DFT results

Within transition-state theory on rev-vdW-DF2//r2SCAN+rVV10 (no better than guessing on published processes), the initial uptake of MoF6 with no inhibitor on bare Mo(110) versus hydroxylated wurtzite ZnO(0001), with 5.6 bridging OH per nm² (precursor at 10 Pa) (remark: this method missed its lab check on sticking probabilities; first steps on ideal surfaces, not a film's selectivity; this approach missed its lab check on selectivity; uptake on Mo(110) may be too high; uptake on ZnO may be too high) is found to have a log10 of the uptake rate on Mo(110) over that on ZnO (250 °C) of 0.0, a log10 of the uptake rate on Mo(110) over that on ZnO (400 °C) of 0.0 and a log10 of the uptake rate on Mo(110) over that on ZnO (550 °C) of 0.0.